DFT results

formula	symmetry	case	functional	elastic strain energy [meV/atom]	average in-plane stress (tensile positive) [GPa]
2H-SiC	P63mc	+2.4% biaxial strain in the (11-20) plane	r²SCAN	20.80	12.94